Calculated properties

BiTl [P4/mmm] by sX-LDA -> density of states within about 0.4 eV of the Fermi level 0.456 states/eV per atom
ZnPbRb2F6 [Fm-3m] by BEEF-vdW -> calculated band gap 4.1 eV
HfNi2Si2 [I4/mmm], at 20 GPa by HSEsol -> lowest optical phonon at the zone centre (negative if imaginary) 175.2 cm⁻¹
Y4SrBa2O9 [R3] by evGW0@PBEsol -> calculated band gap 5.1 eV
AgCuGeS2Te [Cm], (010)-plane biaxial strain: -1.5% by PBEsol (remark: without LO-TO splitting) -> highest zone-center phonon 381 cm⁻¹
BiGaSr2O6 [C2/m], using the Sr2AuBiO6 cell parameters by HLE16 (remark: doubtful) -> mean electronic relative permittivity 4.149, long-wavelength refractive index (mean over directions) 2.037
CaBaTe2 [P4/mmm] by r²SCAN+SOC -> volume 39 Å³ per atom
Cu2AgAu3 [P4/mmm] by r2SCAN -> volume 15 Å³ per atom
CrRbS2 [R3m], (10-10)-plane biaxial strain: -1% by SevenNet-l3i5 (machine-learned potential) -> energy relative to the unstrained cell 1.461 meV/atom, mean in-plane stress, positive in tension -1.079 GPa
WV4 [I4/m] by r2SCAN -> lowest optical phonon at the zone centre (negative if imaginary) 172.6 cm⁻¹
GaNi3La2 [P-6m2] by PBEsol (remark: without LO-TO splitting) -> highest zone-center phonon 241 cm⁻¹
Ga3Mg [P4/mmm] by PBEsol -> elastic Debye temperature 214.7 K
In2Ba3O6 [I4/mmm] by evGW@r²SCAN -> calculated smallest direct gap 2.994 eV
HgSe (mercury selenide) [Pnma], (100)-plane biaxial strain: -2.25% by r²SCAN+D3(BJ) -> energy relative to the unstrained cell 5.482 meV/atom, mean in-plane stress, positive in tension -1.397 GPa
Ir2HfSc2 [P-3m1] by PBEsol -> elastic constant C33 184.8 GPa, elastic constant C44 67.85 GPa, Poisson's ratio (Hill average) 0.329, longitudinal speed of sound in a polycrystal 4.434 km/s, transverse speed of sound in a polycrystal 2.241 km/s, elastic Debye temperature 278.8 K
YTeF [C2/m] by r2SCAN -> volume 24 Å³ per atom
Cs2MoOBr5 [I4mm], -1.5% biaxial strain in the (001) plane by r2SCAN -> largest spin moment on one atom 0.474 μB, energy relative to the unstrained cell 0.833 meV/atom, mean in-plane stress, positive in tension -0.267 GPa
Cr5V3 [P4/mmm] by HSE06 (remark: without LO-TO splitting) -> highest zone-center phonon 385 cm⁻¹
InSiS3 [P-31m], +0.5% biaxial strain in the (0001) plane by LDA -> energy relative to the unstrained cell 0.513 meV/atom, mean in-plane stress, positive in tension 0.783 GPa
VGeO4 [I-4], -3% uniaxial strain along [001], other dimensions held by HSE06 -> largest spin moment on one atom 0.797 μB
CBrN [Pmmn], pressurized to 8 GPa by rVV10 -> volume 16 Å³ per atom
Ca2SrTe3 [P-3m1] by PBEsol -> electron effective mass 0.33 electron masses
AlRh3 [P4/mbm], using the Pd3Al cell parameters by vdW-DF3-opt2 -> calculated band gap 0.0 eV
SiCl3 [R-3], pressurized to 4 GPa by PET-OMAD-S+D3(BJ) (machine-learned potential) -> volume 22 Å³ per atom